Calculated properties

| formula | symmetry | method | result |
|---|---|---|---|
| La₃Pt₂Sn₄ | C2/m | r²SCAN | imaginary part of the interband dielectric function at 3 eV 11; imaginary part of the interband dielectric function at 5 eV 9.2 |
| ordered YSb₀.₂As₀.₈ | I4/m | r2SCAN+rVV10 | imaginary part of the interband dielectric function at 0.5 eV 1.5; imaginary part of the interband dielectric function at 0.75 eV 1.1; imaginary part of the interband dielectric function at 1 eV 6.1; imaginary part of the interband dielectric function at 1.25 eV 11; imaginary part of the interband dielectric function at 1.5 eV 13; imaginary part of the interband dielectric function at 2 eV 10 |
| NRe₂Zr₄ | Fd3̄m | r²SCAN | imaginary part of the interband dielectric function at 0.5 eV 81; imaginary part of the interband dielectric function at 0.75 eV 60; imaginary part of the interband dielectric function at 1 eV 47; imaginary part of the interband dielectric function at 1.25 eV 35; imaginary part of the interband dielectric function at 1.5 eV 38; imaginary part of the interband dielectric function at 2 eV 29 |
| La4PtAgAu2 | R-3m | r²SCAN | imaginary part of the interband dielectric function at 0.5 eV 48; imaginary part of the interband dielectric function at 0.75 eV 33; imaginary part of the interband dielectric function at 1 eV 27; imaginary part of the interband dielectric function at 1.25 eV 18; imaginary part of the interband dielectric function at 1.5 eV 15; imaginary part of the interband dielectric function at 2 eV 15 |
| RuSiSr | P4/nmm | r²SCAN | imaginary part of the interband dielectric function at 3 eV 7.4; imaginary part of the interband dielectric function at 5 eV 4.7 |
| Sb₃SnZr₂ | P4̄m2 | r²SCAN | imaginary part of the interband dielectric function at 3 eV 21; imaginary part of the interband dielectric function at 5 eV 12 |
| BiCa₆O₈ | Fm3̄m | r²SCAN | imaginary part of the interband dielectric function at 0.5 eV 0.00; imaginary part of the interband dielectric function at 0.75 eV 0.00; imaginary part of the interband dielectric function at 1 eV 0.00; imaginary part of the interband dielectric function at 1.25 eV 0.00; imaginary part of the interband dielectric function at 1.5 eV 0.00; imaginary part of the interband dielectric function at 2 eV 0.00 |
| Ba2SrMg9 | R-3m | r²SCAN | imaginary part of the interband dielectric function at 0.5 eV 116; imaginary part of the interband dielectric function at 0.75 eV 60; imaginary part of the interband dielectric function at 1 eV 32; imaginary part of the interband dielectric function at 1.25 eV 18; imaginary part of the interband dielectric function at 1.5 eV 13; imaginary part of the interband dielectric function at 2 eV 12 |
| MgAg5 | Amm2 | r²SCAN | imaginary part of the interband dielectric function at 0.5 eV 74; imaginary part of the interband dielectric function at 0.75 eV 31; imaginary part of the interband dielectric function at 1 eV 22; imaginary part of the interband dielectric function at 1.25 eV 17; imaginary part of the interband dielectric function at 1.5 eV 11; imaginary part of the interband dielectric function at 2 eV 4.0 |
| In₃Sr | Pmmn | r²SCAN | imaginary part of the interband dielectric function at 0.5 eV 51; imaginary part of the interband dielectric function at 0.75 eV 55; imaginary part of the interband dielectric function at 1 eV 33; imaginary part of the interband dielectric function at 1.25 eV 29; imaginary part of the interband dielectric function at 1.5 eV 26; imaginary part of the interband dielectric function at 2 eV 24 |
| InNiPt₂ | P4/mmm | r²SCAN | imaginary part of the interband dielectric function at 3 eV 11; imaginary part of the interband dielectric function at 5 eV 6.5 |
| GaNbRhRu | I4̄m2 | r²SCAN | imaginary part of the interband dielectric function at 3 eV 33; imaginary part of the interband dielectric function at 5 eV 12 |